Calculated properties

r²SCAN gives a Zn atom (neighbours O at 1.92, 1.95 and 2.34 Å; H at 1.64 Å; nearest metal Zn at 2.64 Å; 1.64 Å from the defect) at interstitial H (charge -1; as H on metal; nearest metals Zn at 1.6 Å, Zn at 1.8 Å, Zn at 3.3 Å, Ga at 3.4 Å and Ga at 3.7 Å) in low-density amorphous InGaZnO$_{4}$ (5.24 g/cm³) (remark: not checked against measurements; a learned potential made the glass; usually not the lowest form at this charge; without the cell's charged background, about 0.2 eV higher per unit of positive charge; with the core hole its sign may differ) an initial-state Zn 1s binding-energy shift (relative to its element's mean in the defect-free film) of 0.57 eV and an initial-state Zn 1s binding-energy shift (relative to the same atom without the defect) of 0.38 eV.